First-principles data

Q: What does PBE give for Lu$_{2}$FeAlO$_{6}$ (space group I4/m) (remark: not the ground state; doubtful: it includes the strain energy of another functional's geometry)?
A: The formation energy is -2.72 eV/atom.

Q: What does SevenNet-l3i5 (machine-learned potential) give for In2AlBN4 (space group Pm)?
A: The formation energy is -0.32 eV/atom.

Q: What does PBEsol give for HgZnSe$_{2}$ (space group P3m1) (at the lattice parameters of HgZnS$_{2}$) (remark: without LO-TO splitting)?
A: The highest Γ-point phonon frequency is 264 cm-1.

Q: What does PET-OMat-S (machine-learned potential) give for La$_{4}$MnOS$_{6}$ (space group P6$_{3}$mc) (remark: not the ground state; without LO-TO splitting)?
A: The highest Γ-point phonon frequency is 358 cm-1.